Within r2SCAN + T-matrix and Boltzmann transport, the Fe_i defect in 4H-SiC (4H polytype, charge +2, no free-carrier scattering, 1e20 defects/cm³, 300 K, relaxation-time approximation) (remark: this method missed its lab check on dopants that give free carriers; the defect's scattering is probably a little low) is found to have a 50% accumulation frequency of the lattice thermal conductivity of 3.1 THz and a phonon mean free path Λ corresponding to a normalized cumulative thermal conductivity of 50% of 1100 nm.